First-principles data

formula & space group & case & theory & remark & result \\
\hline
reaction SiFI₂(a) → SiFI(a) + I(a) on PtSi(011), Si termination, b < a < c axis convention & - & - & harmonic transition-state theory on optB88-vdW//rev-vdW-DF2 & the same calculation in rev-vdW-DF2 missed its lab check on barriers; the saddle has no imaginary mode on a rigid slab & log10 kf(200 °C) in s⁻¹ 11.7; log10 kf(300 °C) in s⁻¹ 11.8; log10 kf(400 °C) in s⁻¹ 11.9; log10 of the backward rate constant in site⁻¹ s⁻¹ at 300 °C and unit coverages 8.0 \\
antipolar orthorhombic (Pbca) ZrO₂ doped with 6.25 cat.% Ce & - & clamped to the polar phase's (111) plane at 0% biaxial strain, in its own lowest orientation, one quasi-random Zr30Ce2O64 cell & r²SCAN & not checked against measurements & energy relative to the polar o-phase (Pca2_1) film -5.2 meV per formula unit \\
bare InP(110) & - & C atom (bonded to 3 H and C; one of 2 alike) of intact adsorbed acetylacetone (enol), coverage 0.68 per nm² & r2SCAN+rVV10 & - & length of the shortest carbon–hydrogen bond 1.09 Å; largest bonded C–H distance 1.10 Å; length of the C–C bond 1.48 Å; height along the surface normal, measured from the adsorbate-free slab's topmost heavy atom 2.8 Å \\
RhSi & Pnma & point defect Bᵢ, most stable site, B taken from α-rhombohedral B & PBEsol on rescaled r2SCAN geometries & not checked against measurements & energy of solution ΔE_sol (ZPE not included) 1.39 eV \\
clean TiN(100) slab & - & C atom (bonded to 2 H and 2 C) of intact adsorbed Si(nPr)Cl3, coverage 0.86 per nm² & PBEsol ΔSCF on r2SCAN+rVV10 geometries & its lab check passed, but had no case like this; at best metastable, as a reacted form is lower; a bond of the surface opens; the hole is probably overscreened in this small cell & C 1s XPS peak position on a Fermi-referenced binding-energy scale calibrated with one measured line 285.76 eV \\
gaseous (1,3-cyclohexadiene)(methylcyclopentadienyl)iridium (Ir(MeCp)(chd)) & - & C atom (bonded to H, 2 C and Ir; C-C 1.44 Å, C-Ir 2.18 Å; one of 2 alike), isolated molecule & RPBE ΔSCF on r2SCAN+rVV10 geometries & its lab check passed, but lacked some of these elements & C 1s photoelectron peak position on a vacuum-referenced binding-energy scale calibrated with one experimental line 289.87 eV; C 1s core-level shift with respect to C bound to 4 H atoms in gaseous CH₄ -0.97 eV \\
the reaction TiBr* → Ti* + Br* on Al-terminated γ-TiAl(110) & - & - & harmonic transition-state theory on r2SCAN+rVV10//rev-vdW-DF2 & the same calculation in rev-vdW-DF2 missed its lab check on barriers; the energy of spin polarization is rev-vdW-DF2's; the slab's lower magnetic state isn't used & log10 kf(200 °C) in s⁻¹ 1.5; log10 kf(300 °C) in s⁻¹ 3.3; log10 kf(400 °C) in s⁻¹ 4.7; log10 of the backward rate constant in site⁻¹ s⁻¹ at 300 °C and unit coverages 11.9 \\
a-SiO₂ with 4.1 surface OH sites per nm² & - & etch step (*O)Si(OH)3 + HF(g) → *OH + SiF(OH)3(g) (HF breaking the last Si-O back bond; once the site has reacted with 2 H2O), at the Si that starts bonded to O at 1.61, O at 1.61, O at 1.63 and O at 1.65 Å, whose 1.63 Å bond breaks, 1.45 nm² cell & HSE06-D3(BJ)//r2SCAN+rVV10 & not checked against measurements; one patch of a glass that a learned potential made; one site of one small amorphous model; the surface is metastable, as it has a lower form & E_ads of the reactant (negative if bound) -0.65 eV; energy of the separated products relative to the separated reactants 0.34 eV; E(adsorbed products) − E(separated reactants) -0.73 eV; desorption energy E_des of the volatile product 1.07 eV \\
gas-phase reaction SbH2(tBu) → SbH2 + tBu & - & - & r2SCAN-D4//PBE0-D3(BJ) & - & bond dissociation enthalpy (BDE) at 298 K 176.7 kJ mol⁻¹ \\
Ir_W point defect in suspended monolayer 2H-WSe₂ & - & - & r2SCAN+rVV10 & - & favoured charge state q for EF in the middle of the gap 0.00 e \\
NiSi & Pnma & F at a vacancy trap on the Si sublattice, F next to 3 Ni & r2SCAN+rVV10 on rescaled r2SCAN geometries & not checked against measurements & vacancy trapping energy of interstitial fluorine neglecting zero-point energy (positive when trapping is favorable) 2.53 eV; vacancy trap binding energy for the fluorine interstitial (attraction positive, r2SCAN ZPVE included) 2.55 eV \\
reaction Mo((CH3)3CNH)N* + H* → MoN* + (CH3)3CNH2* on Mo/N-terminated β-Mo2N(001) & - & - & rev-vdW-DF2 & this method missed its lab check; the saddle is only one stage's, and another may be higher; DFT didn't follow the whole path & Ea relative to separately adsorbed reactants 1.93 eV \\